Calculated properties

* OsK$_2$Cl$_3$Br$_3$ (Fmm2, no. 42): DFT-PBEsol unit-cell parameter a 9.779 Å, b lattice parameter 10.07 Å, lattice constant c 10.00 Å, ρ 4.144 g/cm3, nearest-neighbor distance averaged over all atoms 2.632 Å